DFT results

| Formula | Symmetry | System | Theory | Defect's donor level, below the conduction-band bottom [eV] | Defect's deepest level, from the nearer band edge [eV] |
|---|---|---|---|---|---|
| monoclinic AlCaN3Ti | Cc | O dopant on a N site (O(N)) | r2SCAN, against HSE06's band edges | 0.70 | 0.70 |